Simulation summary

RPBE run on 2H-MoS₂, C-C pair (CS–CS), 2H phase, experimental lattice parameters, charge state -2, D3h symmetry finished: length of the defect's C-C bond = 1.677 Å
PBEsol at r2SCAN's lattice run on 4H-SiC (P6₃mc), defect pair of a vanadium dopant on a Si site and a C interstitial, 4H polytype, charge state +1, C_3v symmetry (remark: the ground state's spin is unsure) finished: length of the defect's C-C bond = 1.335 Å
r2SCAN meta-GGA run on tungstenite (WS₂) (P6₃/mmc), C-C pair (CS–CS), 2H phase, experimental lattice parameters, charge state -2, D3h symmetry finished: length of the defect's C-C bond = 1.722 Å, total spin magnetic moment = 0 Bohr magnetons